Simulation summary

According to MACE-MPA-0 (machine-learned potential), anti-CdCl2-type Cs<sub>2</sub>O (-2.4% biaxial strain in the (0001) plane) (remark: doubtful: it relaxed to a cell whose proportions differ from the given one's by over 8%) has an energy relative to the unstrained cell of 2.738 meV/atom and a mean in-plane stress, positive in tension of -0.626 GPa. At the optB88-vdW level, SiSSe (P3m1) (on the lattice of GeSSe) shows a hole mass (harmonic mean over directions) of 0.477 m_e, a shear modulus (Hill average) of 20.61 GPa, a Young's modulus (Hill average) of 49.33 GPa, an elastic constant C11 of 101.0 GPa and an elastic constant C12 of 28.99 GPa. At the GGA-PBEsol level, Ga<sub>2</sub>Sc<sub>2</sub>SbN<sub>5</sub> (I-4m2) (on the lattice of Sc2Ga2AlN5) shows a density of states at the Fermi level of 0.392 states/eV per atom. At the MEAM (force field) level, NiFe<sub>2</sub>Mn<sub>3</sub> (Pmm2) shows a shear modulus (Hill average) of 48.47 GPa and a Young's modulus (Hill average) of 131.5 GPa. According to GGA-PBE, ZnBeS<sub>2</sub> (P3m1) (-3% biaxial strain in the (0001) plane) has a volume of 16 Å³/atom. At the LDA level, ScGe2GaTe5 (P3m1) shows a density of states at the Fermi level of 0.420 states/eV per atom. According to GGA-PBE, β-TeO<sub>3</sub> (at 15 GPa) has a change in volume of -11.96 %. When ZnS (sphalerite, F-43m) is measured, the band gap is 3.6 eV. At the HSEsol level, 9R-ZnS shows a calculated smallest direct gap of 3.378 eV. At the HSE06 level, Sn<sub>2</sub>ThO<sub>6</sub> (P-31m) shows a calculated band gap of 5.0 eV. According to HSE06, NiTiGe half-Heusler has a calculated smallest direct gap of 1.852 eV. According to GGA-PBEsol, CaCl<sub>2</sub> (Fm-3m) (remark: without LO-TO splitting) has a top optical phonon of 194 cm-1. According to GGA-PBE, SnTi (P-3m1) has a volume of 24 Å³/atom. According to GGA-PBE, wurtzite AlSb has a lowest optical phonon at the zone centre (negative if imaginary) of 47.38 cm⁻¹. Experiment gives CdS (phase not stated) a band gap of 2.4 eV (bulk crystal). At the GGA-PBEsol level, rocksalt CdS (remark: doubtful: the gap is so narrow that the bands may be crossed or inverted) shows a calculated band gap of 0.1 eV. At the GGA-PBE level, B1 ZrN (remark: doubtful) shows a mean Fermi velocity of 10.06 10⁵ m/s. At the HSE06@PBE level, PbSiF<sub>6</sub> (R-3) (+1% biaxial strain in the (10-10) plane) shows a calculated smallest direct gap of 7.420 eV. At the GGA-PBE level, Sn<sub>2</sub>Cu<sub>3</sub>Ni<sub>3</sub> (Pmm2) (+0.5% uniaxial strain along [001]) shows a calculated band gap of 0.0 eV. At the PET-OMat-S+D3(BJ) (machine-learned potential) level, In3GaSe4 (P3m1) shows a volume of 28 Å³/atom. According to rev-vdW-DF2, ordered Ge<sub>0.5</sub>Sn<sub>0.5</sub>O (P4mm) has a calculated band gap of 0.8 eV. At the GGA-PBEsol level, ordered Sn<sub>0.5</sub>Ge<sub>1.5</sub>SiN<sub>4</sub> (Imm2) (-1% biaxial strain in the (001) plane) shows a volume of 10 Å³/atom. At the GFN1-xTB (tight binding) level, CuAg<sub>3</sub>Cl<sub>2</sub>Br<sub>2</sub> (R-3m) (at 1 GPa) shows a volume of 21 Å³/atom. At the rVV10 level, Ni<sub>2</sub>PtSi<sub>6</sub> (P-3m1) (on the lattice of CoNi2Si6) shows a density of states within about 0.2 eV of the Fermi level of 0.273 states/eV per atom. According to GGA-PBEsol, W3Nb4 (R3m) has a calculated band gap of 0.0 eV. At the GGA-PBEsol level, ordered ZnTe<sub>0.75</sub>S<sub>0.25</sub> (P-43m) (-1.6% biaxial strain in the (001) plane) shows a lowest optical phonon at the zone centre (negative if imaginary) of 52.03 cm⁻¹. At the GGA-PBEsol level, Al<sub>2</sub>Cu<sub>3</sub>Ni<sub>3</sub> (P-4m2) shows a bulk modulus of 178 GPa. At the HSEsol level, NaOH (R3m) shows a calculated band gap of 5.2 eV. At the vdW-DF2 level, La2NP (R-3m) shows an energy of formation of -1.6 eV/atom. At the GGA-PBE level, ordered Ge<sub>0.625</sub>Si<sub>0.375</sub> (Cm) (-3% biaxial strain in the (001) plane) shows an energy relative to the unstrained cell of 21.54 meV/atom and a mean in-plane stress, positive in tension of -5.232 GPa. At the LDA level, VZrSiGe (Pmm2) (on the lattice of ZrTiSiGe) shows a mean distance to the nearest neighbour of 2.603 Å and a mean distance from the V site to its 10 nearest neighbours of 2.739 Å. According to LDA, ordered W<sub>0.25</sub>Mo<sub>0.75</sub>N (P3m1) (P3m1 order with 6% unlike pairs) has a density of 11.30 g/cm³, a mean distance to the nearest neighbour of 2.133 Å, a lattice constant a of 2.818 Å and a lattice constant c of 22.55 Å. At the PET-OMAD-S (machine-learned potential) level, ordered ZnSe<sub>0.2</sub>Te<sub>0.8</sub> (C2/m) shows a shear modulus (Hill average) of 27.46 GPa and a Young's modulus (Hill average) of 71.37 GPa. At the PBE+D3(BJ) level, ordered VS<sub>0.5</sub>Se<sub>1.5</sub> (P3m1) (+1% biaxial strain in the (0001) plane) shows a strain normal to the (0001) plane of -0.593 %.